DFT results

crystal & symmetry & system & method & remark & result \\
\hline
TiHfSi2 & Cmmm & - & vdW-DF-cx & - & calculated E_gap 0.00 eV \\
1T-hafnium diselenide & P-3m1 & -1.6% biaxial strain in the (0001) plane & PBE+D3(BJ) & without LO-TO splitting & ω_max(Γ) 227 cm-1 \\
In3GaN4 & P3m1 & - & PBEsol & - & cell parameter a 3.448 Å; c 11.24 Å; ρ_calc 6.747 g/cm³; nearest-neighbor distance averaged over all atoms 2.072 Å; shortest Ga nearest-neighbour distance 1.929 Å; longest Ga bond length in the first coordination shell 2.066 Å \\
GeS (germanium monosulfide) & - & freestanding sheet, +2.4% uniaxial strain in its plane, at right angles to a shortest lattice vector, other dimensions held & PBE & - & EA 3.27 eV \\